Q: What does PET-OMat-S (machine-learned potential) give for Co3Pd5 in P4/mmm?
A: The bulk elastic modulus is 155 GPa.

Task: estimate the PET-OMat-S (machine-learned potential) result for Nb2TaIrO8 in Imm2.
Answer: bulk elastic modulus 230 GPa

Q: What does PET-OMat-S (machine-learned potential) give for Sr2Ni4Mg3Zn3 in P2/m?
A: The bulk elastic modulus is 60 GPa.

Q: What does DFT (PBEsol) give for B2 VMn?
A: The bulk elastic modulus is 265 GPa.

Q: What does SevenNet-0+D3(BJ) (machine-learned potential) give for Sr2CaNBi in P4/mmm?
A: The bulk elastic modulus is 45 GPa.

Q: What does PET-OMat-S (machine-learned potential) give for PbHf4C2As in P-6m2?
A: The bulk elastic modulus is 143 GPa.

Task: estimate the DFT (PBEsol) result for Ga4Au3PdBa2 in P-4m2.
Answer: bulk elastic modulus 75 GPa

Q: What does PET-MAD-S 1.6 (machine-learned potential) give for Hf4InAl in Cmmm?
A: The bulk elastic modulus is 108 GPa.